Hg6SeTe5 (010) surface in Cm, film thickness 6.8 Å
functional: PET-OMAD-S (machine-learned potential)
surface energy σ: 0.17 J/m^2

ordered Cd0.2Hg0.8S (100) surface in Imm2, film thickness 8.3 Å
functional: DFT (PBEsol)
surface energy σ: 0.26 J/m^2

CaZn3Se4 (010) surface in Amm2, film thickness 15.2 Å
functional: PET-OMAD-S (machine-learned potential)
surface energy σ: 0.92 J/m^2

CoAgCu in P3m1, (11-20) surface, 4.0 Å film
functional: r2SCAN meta-GGA
remark: not the ground state; doubtful: it includes the strain energy of another functional's geometry
surface energy σ: 1.42 J/m^2